Q: What does ωB97M-V//ωB97X-D3(BJ) give for the gas-phase ion-pair formation e⁻ + RuCl2(OH) → RuCl2⁺ + OH⁻ + e⁻ (remark: not checked against measurements; a ground state's spin is unsure)?
A: The thermochemical reaction threshold ΔE(0 K) is 10.47 eV.

Task: estimate the B2GP-PLYP-D3(BJ)//ωB97X-D3(BJ) result for gas-phase negative ion formation via e⁻ + SbF2Br → SbFBr⁻ + F (remark: not checked against measurements; a ground state's spin is unsure).
Answer: thermochemical reaction threshold ΔE(0 K) 3.06 eV

Task: estimate the harmonic transition-state theory on RPBE//rev-vdW-DF2 result for *CH2CH → *CH2C + *H on t-MoSi2(112) (tetragonal phase, Si-terminated) (remark: the surface itself rearranges).
Answer: log10 k_fwd (s⁻¹) at 200 °C -0.6, log10 k_fwd (s⁻¹) at 300 °C 1.5, log10 k_fwd (s⁻¹) at 400 °C 3.1 and log10 kb (s⁻¹ per site, unit coverages) at 300 °C 3.0

Q: What does r2SCAN on r2SCAN+rVV10 geometries give for an N atom (in C9H17HfN2; bonded to 2 C and Hf) of the adsorbed product of the step HfCp(NMe2)3 → Hf(C5H5)(NMe2)2* + NMe2* on bare Si(100) in the p(2×2) buckled-dimer reconstruction (coverage 0.85 × 10¹⁴ cm⁻²) (remark: the product may have lower forms)?
A: The Bader effective charge of nitrogen in the ground state is -1.28 e, the Bader charge on N in the core-hole state, including the charge of the hole is -1.20 e and the adsorbate Bader electron gain in the core-hole state (overstates charge transfer) is 0.32.

Q: What does r2SCAN+rVV10//rev-vdW-DF2 give for the reaction Ti(N(CH3)2)2(NH)Cl* → Ti(N(CH3)2)2(NH)* + Cl* on N/Ti-terminated TiN(100) (remark: the same calculation in rev-vdW-DF2 missed its lab check)?
A: The forward activation barrier from the adsorbed reactant is 1.19 eV.

Q: What does r2SCAN+rVV10 with PBEsol's Born charges and ε∞ give for rutile TiO2 with 2 Y for Ti and 1 O vacancy in 8 formula units (lowest arrangement found, (110) film clamped to the lattice of SnO2, space group Imm2, the ideal rutile cell's axes a ≤ b, single domain at 0 K and fixed strain) (remark: this method missed its lab check; for one orientation of the dopants; undoped rutile TiO2 comes out much too soft)?
A: The average total (electronic + ionic) dielectric constant is 43.5, the static dielectric constant perpendicular to the film is 13.8, the zero-frequency relative permittivity along a is 34.5, the total (electronic + ionic) dielectric constant along b is 34.5 and the zero-frequency relative permittivity for E ∥ c is 61.5.

Q: What does r2SCAN on r2SCAN+rVV10 geometries give for an In atom (bonded to 3 Br) of gaseous indium tribromide (InBr3) (isolated molecule)?
A: The Bader effective charge of indium in the ground state is 1.38 e and the Bader charge on In in the core-hole state, including the charge of the hole is 1.66 e.

Q: What does HSE06 give for Al on C's site in C (Fd-3m) (in its lowest form at each charge) (remark: a charge isn't stable at this strain)?
A: The change in defect formation energy at -2% biaxial strain in the (001) plane, most favorable orientation, charge state +1, Fermi level at the VBM is 1048 meV, the change in defect formation energy at +2% biaxial strain in the (001) plane, most favorable orientation, charge state +1, Fermi level at the VBM is -872 meV and the formation energy at -1% strain under [110] uniaxial stress relative to the unstrained crystal, charge state +1, energetically most favourable orientation, Fermi level at the valence band maximum is 271 meV.